Computed values

Compound	Symmetry	Case	Method	Remark	Result
an extra Ge atom in hydrogenated amorphous silicon, with 10% H	-	Fermi level at mid-gap	r2SCAN+rVV10 on r2SCAN geometries	not checked against measurements; a learned potential made the glass; no lower charge was tried	equilibrium charge state 0.00 e
Ta interstitial in a-SiO2	-	midgap Fermi level	DFT (r2SCAN)	not checked against measurements; a learned potential made the glass	equilibrium charge state 1 e
AlN	P6_3mc, No. 186	O substituting for N at an a-type threading edge dislocation (TED), Burgers vector 1/3⟨11-20⟩, line along [0001], glide plane (1-100), core structure: 4 ring, one defect per 10.0 Å of line	HSE06 on r2SCAN geometries	not checked against measurements	equilibrium charge state q at the dislocation core for EF = E_VBM + Eg/2 1 e; stable q (bulk site, EF − EV = Eg/2) 1 e; +1/0 charge-state transition energy at the dislocation core, referenced to the bulk valence band edge 3.17 eV; 0/-2 charge-state transition energy at the dislocation core, referenced to the bulk valence band edge 3.63 eV; Fermi level above the bulk VBM at which the defect in the bulk changes between charge states +1 and -1 5.13 eV
Rh interstitial in a-SnO2	-	midgap Fermi level	HSE06 on r2SCAN geometries	not checked against measurements; a learned potential made the glass; charge or spin leaves the guest in some cells; an electronic state is unsure; this method may prefer other sites	equilibrium charge state 3 e
Li interstitial in a-HfO2	-	midgap Fermi level	DFT (r2SCAN)	not checked against measurements; a learned potential made the glass	equilibrium charge state 1 e
ZnO	P6_3mc, No. 186	Hg substituting for Zn at a c-type threading screw dislocation (TSD), b = [0001], u = [0001], lowest-energy core of those found, linear defect density 1/(10.4 Å)	HSE06 on r2SCAN geometries	not checked against measurements	equilibrium charge state q at the dislocation core for EF = E_VBM + Eg/2 0.00 e; stable q (bulk site, EF − EV = Eg/2) 0.00 e; +2/+1 charge-state transition energy at the dislocation core, referenced to the bulk valence band edge 0.48 eV; +1/0 charge-state transition energy at the dislocation core, referenced to the bulk valence band edge 0.59 eV
an extra Fe atom in fluorosilicate glass (SiOF) with 7% F	-	Fermi level at mid-gap	r2SCAN+rVV10 on r2SCAN geometries	not checked against measurements; the glass is a bond-switching model	equilibrium charge state 1 e
interstitial Ag in a-C:H (36 at.% H)	-	midgap Fermi level	HSE06 on r2SCAN geometries	not checked against measurements; the glass is a bond-switching model; charge or spin leaves the guest in some cells; an electronic state is unsure	equilibrium charge state 0.00 e
Si	Fd-3m, No. 227	interstitial zirconium atom at a 90° Shockley partial dislocation, Burgers vector 1/6⟨112⟩, line along ⟨110⟩, glide plane (111), core structure: glide set, with the double-period reconstruction, one defect per 15.4 Å of line	HSE06 on r2SCAN geometries	not checked against measurements	equilibrium charge state q at the dislocation core for EF = E_VBM + Eg/2 1 e; stable q (bulk site, EF − EV = Eg/2) 1 e; +2/+1 charge-state transition energy at the dislocation core, referenced to the bulk valence band edge 0.19 eV; +1/0 charge-state transition energy at the dislocation core, referenced to the bulk valence band edge 0.66 eV; Fermi level above the bulk VBM at which the defect in the bulk changes between charge states +3 and +2 0.01 eV; Fermi level above the bulk VBM at which the defect in the bulk changes between charge states +2 and +1 0.16 eV
an extra Rh atom in borophosphosilicate glass with three B and two P to 14 Si	-	Fermi level at mid-gap	r2SCAN+rVV10 on r2SCAN geometries	not checked against measurements; the glass is a bond-switching model	equilibrium charge state 1 e
an extra Sr atom in organosilicate glass (SiCOH) with one methyl group to three Si	-	Fermi level at mid-gap	r2SCAN+rVV10 on r2SCAN geometries	not checked against measurements; the glass is a bond-switching model	equilibrium charge state 2 e
Rh interstitial in a-LaAlO3	-	midgap Fermi level	DD-PBE0 on r2SCAN geometries	not checked against measurements; a learned potential made the glass	equilibrium charge state 1 e
SiC	P6_3mc, No. 186	C_i at the C core of the Frank partial (vacancy type), 4H polytype, b = 1/4[0001], ξ along ⟨11-20⟩, faulted (0001) plane, lowest-energy core among those searched, 12.3 Å line length per defect	HSE06 on r2SCAN geometries	not checked against measurements	equilibrium charge state q at the dislocation core for EF = E_VBM + Eg/2 0.00 e; stable q (bulk site, EF − EV = Eg/2) 0.00 e; +2/+1 charge-state transition energy at the dislocation core, referenced to the bulk valence band edge 0.90 eV; +1/0 charge-state transition energy at the dislocation core, referenced to the bulk valence band edge 1.24 eV; Fermi level above the bulk VBM at which the defect in the bulk changes between charge states +2 and +1 0.99 eV; Fermi level above the bulk VBM at which the defect in the bulk changes between charge states +1 and 0 1.52 eV
Rh interstitial in a-GeSe	-	midgap Fermi level	DFT (r2SCAN)	not checked against measurements; a learned potential made the glass	equilibrium charge state 0.00 e
K interstitial in a-HfO2	-	midgap Fermi level	DD-PBE0 on r2SCAN geometries	not checked against measurements; a learned potential made the glass	equilibrium charge state 1 e
an extra Hf atom in hydrogenated amorphous silicon nitride (SiN:H) with 20% H	-	Fermi level at mid-gap	DFT (r2SCAN)	not checked against measurements; the glass is a bond-switching model; no lower charge was tried	equilibrium charge state 0.00 e
InP	F-43m	Be on In's site at the In core of the perfect 60° dislocation, Burgers vector 1/2⟨110⟩, line along ⟨110⟩, glide plane (111), core structure: glide set, with a 5/7 ring and a single period, one defect per 16.7 Å of line	HSE06 on r2SCAN geometries	not checked against measurements	equilibrium charge state q at the dislocation core for EF = E_VBM + Eg/2 -1 e; stable q (bulk site, EF − EV = Eg/2) -1 e
BAs	F-43m, No. 216	Li_i at the As-terminated core of the 30° Shockley partial, Burgers vector 1/6⟨112⟩, line along ⟨110⟩, glide plane (111), core structure: glide set, with its core atoms paired along the line, one defect per 13.5 Å of line	HSE06 on r2SCAN geometries	not checked against measurements	equilibrium charge state q at the dislocation core for EF = E_VBM + Eg/2 -1 e; stable q (bulk site, EF − EV = Eg/2) 1 e
AlSb	F-43m	Sb vacancy at the Sb core of the 30° Shockley partial, Burgers vector 1/6⟨112⟩, line along ⟨110⟩, glide plane (111), core structure: glide set, with its core atoms paired along the line, one defect per 17.5 Å of line	HSE06 on r2SCAN geometries	not checked against measurements	equilibrium charge state q at the dislocation core for EF = E_VBM + Eg/2 -1 e; stable q (bulk site, EF − EV = Eg/2) -1 e; Fermi level above the bulk VBM at which the defect in the bulk changes between charge states +3 and +1 0.14 eV; Fermi level above the bulk VBM at which the defect in the bulk changes between charge states +1 and -1 0.70 eV; Fermi level above the bulk VBM at which the defect in the bulk changes between charge states -1 and -3 1.17 eV
GaP	F-43m, No. 216	Ni_i at the Ga-terminated core of the 30° Shockley partial, Burgers vector 1/6⟨112⟩, line along ⟨110⟩, glide plane (111), core structure: glide set, with its core atoms paired along the line, one defect per 15.4 Å of line	HSE06 on r2SCAN geometries	not checked against measurements	equilibrium charge state q at the dislocation core for EF = E_VBM + Eg/2 0.00 e; stable q (bulk site, EF − EV = Eg/2) 0.00 e; +2/0 charge-state transition energy at the dislocation core, referenced to the bulk valence band edge 0.75 eV; Fermi level above the bulk VBM at which the defect in the bulk changes between charge states +1 and 0 0.70 eV
Ni interstitial in a-GeS2	-	midgap Fermi level	DD-PBE0 on r2SCAN geometries	not checked against measurements; a learned potential made the glass; the guest binds to a flaw of the glass in some cells	equilibrium charge state 0.00 e
Sn interstitial in a-Si4O5N2	-	midgap Fermi level	r2SCAN+rVV10 on r2SCAN geometries	not checked against measurements; a learned potential made the glass; no lower charge was tried	equilibrium charge state 0.00 e
an extra Ni atom in borophosphosilicate glass with three B and two P to 14 Si	-	Fermi level at mid-gap	DFT (r2SCAN)	not checked against measurements; the glass is a bond-switching model	equilibrium charge state 1 e
GaN	P6_3mc, No. 186	Mn substituting for Ga at an a-type threading edge dislocation (TED), Burgers vector 1/3⟨11-20⟩, line along [0001], glide plane (1-100), core structure: 8 ring, one defect per 10.4 Å of line	HSE06 on r2SCAN geometries	not checked against measurements	equilibrium charge state q at the dislocation core for EF = E_VBM + Eg/2 -1 e; stable q (bulk site, EF − EV = Eg/2) 0.00 e; +1/-1 charge-state transition energy at the dislocation core, referenced to the bulk valence band edge 1.47 eV; Fermi level above the bulk VBM at which the defect in the bulk changes between charge states +2 and +1 0.45 eV; Fermi level above the bulk VBM at which the defect in the bulk changes between charge states +1 and 0 0.85 eV; Fermi level above the bulk VBM at which the defect in the bulk changes between charge states 0 and -1 1.62 eV